Within HSE06, a pair made of N-site P and N-site As (P_N–As_N) in wurtzite GaN (most stable geometry for each charge state) (remark: not checked against measurements) is found to have a change in defect formation energy at -1.5% volumetric strain under hydrostatic deformation, charge state 0 of 599 meV, a change in defect formation energy at +1.5% volumetric strain under hydrostatic deformation, charge state 0 of -583 meV, a strain-induced shift in formation energy under -2% in-plane biaxial strain on (001), charge state q = 0 of 1166 meV, a strain-induced shift in formation energy under +2% in-plane biaxial strain on (001), charge state q = 0 of -1115 meV, a formation energy at -1% strain under [100] uniaxial stress relative to the unstrained crystal, charge state 0, energetically most favourable orientation of 186 meV and a formation energy at +1% strain under [100] uniaxial stress relative to the unstrained crystal, charge state 0, energetically most favourable orientation of -199 meV.